Calculated properties

Cd3HgZn3Te7 (R3m) | r2SCAN | a-axis length 4.497 Å | c lattice constant 77.60 Å